First-principles data

reaction Co(Cp)* → Co* + (Cp)* on Co/Si-terminated CoSi2(110)
functional: rev-vdW-DF2
remark: this method puts whole depositions too far uphill
ΔE_r (each adsorbed species calculated separately): -0.43 eV

gas-phase dissociation GaH2(OEt)⁺ → GaH(OEt) + H⁺
functional: ωB97M-V//ωB97X-D3(BJ)
remark: not checked against measurements
D(0 K): 7.65 eV

beta-Si3N4, nearest-neighbor P_Si–P_Si pair, charge -1, spin 1/2, about C1 symmetry, nucleus: N with 2 Si at 1.73 Å and 1 P at 1.76 Å, 1.76 Å from the atom with the most spin
functional: HSE06 hybrid DFT
remark: this charge is never the stable one
a_iso(¹⁴N): 0.93 MHz
¹⁴N anisotropic hyperfine constant b (A∥ = a + 2b): 2.54 MHz
¹⁴N nuclear quadrupole coupling constant: -2.89 MHz
η: 0.52
spin density integrated over the atom's Voronoi cell: 0.056 electrons
s contribution to the site's PAW-sphere spin magnetisation: 0.001 electrons

electron-induced dipolar dissociation of gaseous TiCl3(NCO) into Cl⁻ and TiCl2(NCO)⁺
functional: PBE0-D3(BJ)//ωB97X-D3(BJ)
remark: not checked against measurements
thermochemical onset at 0 K: 9.03 eV